Calculated properties

Task: estimate the r2SCAN result for Cs4Ag2Te3 in No. 15.
Answer: volumetric mass density 4.23 g/cm^3 and cohesive energy (E_coh) 2.60 eV/atom

Q: What does r²SCAN+U give for K2CuMnF6 in No. 69?
A: The volumetric mass density is 3.72 g/cm^3 and the energy relative to competing phases is 2 meV per atom.

Q: What does r²SCAN+U+rVV10 give for Rb2FeCl4 in No. 139?
A: The volumetric mass density is 3.10 g/cm^3 and the energy relative to competing phases is -7 meV per atom.

Task: estimate the r²SCAN+U+rVV10 result for PbMoCl6 in No. 5.
Answer: volumetric mass density 3.86 g/cm^3 and energy relative to competing phases 22 meV per atom

Q: What does r²SCAN+rVV10 give for Cs2SnO3 in Cmc21?
A: The volumetric mass density is 4.82 g/cm^3 and the cohesive energy (E_coh) is 3.99 eV/atom.

Q: What does r2SCAN give for AgLaSe in No. 129?
A: The volumetric mass density is 6.88 g/cm^3, the energy relative to competing phases is 185 meV per atom, the cohesive energy (E_coh) is 4.43 eV/atom and the density of states at the Fermi level is 0.29 per eV per atom.

Task: estimate the r²SCAN+U result for Rb2FeF4 in No. 139.
Answer: volumetric mass density 4.13 g/cm^3 and energy relative to competing phases -20 meV per atom

Task: estimate the r²SCAN+U result for Na2CoTiO4 in P2/c.
Answer: volumetric mass density 4.23 g/cm^3 and energy relative to competing phases -10 meV per atom

Q: What does r2SCAN give for magnesium cyanamide in No. 119?
A: The volumetric mass density is 1.92 g/cm^3 and the cohesive energy (E_coh) is 5.37 eV/atom.

Task: estimate the PBEsol result for MgCoB in No. 129.
Answer: volumetric mass density 4.55 g/cm^3 and density of states at the Fermi level 0.21 per eV per atom

Q: What does r2SCAN give for EuMg5Bi2Sb2 in No. 164?
A: The volumetric mass density is 5.41 g/cm^3, the energy relative to competing phases is 6 meV per atom, the cohesive energy (E_coh) is 2.66 eV/atom and the density of states at the Fermi level is 0.04 per eV per atom.

Q: What does r²SCAN+U give for Ga2V3O8 in No. 12?
A: The volumetric mass density is 4.75 g/cm^3 and the energy relative to competing phases is 2 meV per atom.

Task: estimate the r²SCAN+D4 result for SiH2Se in No. 82.
Answer: volumetric mass density 2.35 g/cm^3 and energy relative to competing phases 24 meV per atom

Q: What does r2SCAN give for Cu4BeSe4 in No. 111?
A: The volumetric mass density is 5.97 g/cm^3, the energy relative to competing phases is 110 meV per atom, the cohesive energy (E_coh) is 3.52 eV/atom and the density of states at the Fermi level is 0.52 per eV per atom.

Task: estimate the r²SCAN+rVV10 result for BiMgO2Cl in P4mm.
Answer: volumetric mass density 5.63 g/cm^3, energy relative to competing phases 61 meV per atom and cohesive energy (E_coh) 4.31 eV/atom

Q: What does r2SCAN give for LaAlSi in No. 119?
A: The volumetric mass density is 4.66 g/cm^3, the energy relative to competing phases is 35 meV per atom, the cohesive energy (E_coh) is 4.77 eV/atom and the density of states at the Fermi level is 0.17 per eV per atom.

Task: estimate the r2SCAN result for strontium nitride hydride in No. 166.
Answer: volumetric mass density 3.99 g/cm^3 and cohesive energy (E_coh) 3.44 eV/atom

Q: What does r²SCAN+rVV10 give for ordered Cs2Mg0.5Cd0.5Se2 in No. 23?
A: The volumetric mass density is 4.40 g/cm^3, the energy relative to competing phases is 0 meV per atom and the cohesive energy (E_coh) is 3.07 eV/atom.

Q: What does r²SCAN+rVV10 give for CsHgOBr in No. 62?
A: The volumetric mass density is 6.35 g/cm^3, the energy relative to competing phases is 37 meV per atom and the cohesive energy (E_coh) is 2.68 eV/atom.

When InCl (Cmcm) is measured, the density is 4.18 g/cm³ (red form). When InCl (P213) is measured, the cohesive energy is 2.95 eV per atom.
Q: What does r²SCAN+rVV10 give for InCl in Cmcm?
A: The volumetric mass density is 4.43 g/cm^3, the energy relative to competing phases is 6 meV per atom and the cohesive energy (E_coh) is 2.96 eV/atom.

Q: What does r2SCAN give for LuYAl2O6 in No. 31?
A: The volumetric mass density is 6.84 g/cm^3, the energy relative to competing phases is 9 meV per atom and the cohesive energy (E_coh) is 6.89 eV/atom.

Task: estimate the r2SCAN result for K2PtC2 in P-3m1.
Answer: volumetric mass density 4.16 g/cm^3 and cohesive energy (E_coh) 4.70 eV/atom

Q: What does r2SCAN give for Na2CuAlAs2 in No. 115?
A: The volumetric mass density is 4.12 g/cm^3, the energy relative to competing phases is 11 meV per atom and the cohesive energy (E_coh) is 3.10 eV/atom.

Task: estimate the r2SCAN result for Y2Mn6O9 in No. 12.
Answer: volumetric mass density 5.08 g/cm^3, energy relative to competing phases 70 meV per atom and cohesive energy (E_coh) 5.54 eV/atom

Task: estimate the r²SCAN+U result for OsMoCl8 in No. 3.
Answer: volumetric mass density 3.62 g/cm^3

Task: estimate the r2SCAN result for Lu3GaO6 in No. 14.
Answer: volumetric mass density 9.66 g/cm^3, energy relative to competing phases 94 meV per atom and cohesive energy (E_coh) 6.63 eV/atom

Task: estimate the r2SCAN result for Hf3GeO8 in I-42m.
Answer: volumetric mass density 9.43 g/cm^3, energy relative to competing phases 12 meV per atom and cohesive energy (E_coh) 7.11 eV/atom

Task: estimate the r2SCAN result for ordered Cs0.5Na0.5Cu3S2 in No. 63.
Answer: volumetric mass density 5.11 g/cm^3 and cohesive energy (E_coh) 3.62 eV/atom

Q: What does r²SCAN+rVV10 give for Y(CN2)I in P21/m?
A: The volumetric mass density is 4.44 g/cm^3, the energy relative to competing phases is 75 meV per atom and the cohesive energy (E_coh) is 5.69 eV/atom.

Q: What does PBE give for Hf3InH in No. 221?
A: The volumetric mass density is 12.29 g/cm^3, the energy relative to competing phases is 15 meV per atom, the cohesive energy (E_coh) is 5.00 eV/atom and the density of states at the Fermi level is 0.66 per eV per atom.

Task: estimate the r2SCAN result for TiMn2Fe4Al4Si2 in No. 71.
Answer: volumetric mass density 5.34 g/cm^3, cohesive energy (E_coh) 4.45 eV/atom and density of states at the Fermi level 0.425 per eV per atom

Experiment gives In2O3 (Ia-3) a cohesive energy of 4.46 eV per atom (heats of formation). Experiment gives In2O3 (rhombohedral, R-3c) a density of 7.31 g/cm³.
Task: estimate the r2SCAN result for corundum-type indium oxide in No. 167 (spin-paired calculation).
Answer: volumetric mass density 7.23 g/cm^3 and cohesive energy (E_coh) 4.49 eV/atom